{"formula": "gas-phase dissociative ionization e⁻ + MoCpMe2 → MoMe2 + Cp⁺ + 2 e⁻", "xc": "PBE0-D3(BJ)//ωB97X-D3(BJ)", "remark": "not checked against measurements; a ground state's spin is unsure", "E_th (thermochemical, 0 K) [eV]": 11.43}